Simulation summary

Within SevenNet-0 (machine-learned potential), ordered Ga0.8Al0.2P0.4As0.6 (R3m) is found to have a volume of 22.5 Å³ per atom.
Within r2SCAN, IrAgNiCo (Pmm2) (uniaxial strain ε = +0.5% along [010]) is found to have a volume of 13.7 Å³ per atom.
ordered MgS0.2Se0.8 (I4/mmm) was studied in PBEsol, where its volume equals 19.7 Å³ per atom.
Within BEEF-vdW, WVS2Te2 (P3m1) is found to have a volume of 22.8 Å³ per atom.
Mo2Ta5 (I4/mmm) was studied in optB86b-vdW, where its volume equals 17.1 Å³ per atom.
TiGeSi2O8 (Immm) (+1.6% biaxial strain in the (001) plane) was studied in r2SCAN+D3(BJ), where its volume equals 9.0 Å³ per atom.
Within PET-OMAD-S (machine-learned potential), TiHf2N3 (Immm) is found to have a volume of 10.7 Å³ per atom.
Within SevenNet-0 (machine-learned potential), Ca2AlTaO6 (R-3) is found to have a volume of 11.4 Å³ per atom.
ordered Ba0.5Ca0.5CuAg (P-3m1) was studied in PET-OMAD-S (machine-learned potential), where its volume equals 23.1 Å³ per atom.
Within LDA, BaNiF6 (R-3m) is found to have a volume of 12.5 Å³ per atom.
Within PBEsol, Ga3CuSc2 (Pmm2) is found to have a volume of 16.6 Å³ per atom.
Within SCAN, LaSb2O4I (P4/mmm) is found to have a volume of 18.3 Å³ per atom.
Within SOGGA11, Ni9PtMn2 (P-3m1) is found to have a volume of 12.5 Å³ per atom.
NbHfSi (Ima2) was studied in PET-OMat-S (machine-learned potential), where its volume equals 17.5 Å³ per atom.
AlInMg5 (P4/mmm) was studied in SCAN+rVV10, where its volume equals 22.8 Å³ per atom.
Al2GaPSb2 (P3m1) was studied in PBEsol, where its volume equals 26.1 Å³ per atom.
YZrZnCd (I4/mmm) was studied in HSE06, where its volume equals 22.3 Å³ per atom.
Zr2ScAg (P4mm) was studied in MACE-MPA-0 (machine-learned potential), where its volume equals 21.8 Å³ per atom.
Within SevenNet-l3i5 (machine-learned potential), Cs2Sr2PBi (P4mm) is found to have a volume of 46.2 Å³ per atom.
SnAuAg4 (C2) was studied in MS-B86bl, where its volume equals 18.0 Å³ per atom.
Within PET-OMAD-S (machine-learned potential), Cd4ZnBeS6 (Cm) is found to have a volume of 21.6 Å³ per atom.
Within r2SCAN, InRbCs2F6 (Fm-3m) is found to have a volume of 21.2 Å³ per atom.
Within Stillinger-Weber (force field), ordered Hg0.5Zn0.5S (Pna2_1) (+2% biaxial strain parallel to (001)) is found to have a volume of 22.7 Å³ per atom.
monoclinic GeAs was studied in optB88-vdW, where its volume equals 24.7 Å³ per atom.